Li₃Ag₂HgAt₆ (P31m, trigonal) by PET-MAD-S 1.6 (machine-learned potential) → volume per atom 39.0 Å3/atom